V2NiNaO7 (space group P2/c, No. 13) / DFT-r2SCAN / calculated gap between occupied and unoccupied bands at the sampled k-points (may overestimate the band gap, reported as 0 below 0.1 eV): 0.26 eV
Al3In3P2As4 (space group Cm, No. 8), (010) biaxial strain, ε = -0.8% / DFT-PBEsol / volume: 24 Å³ per atom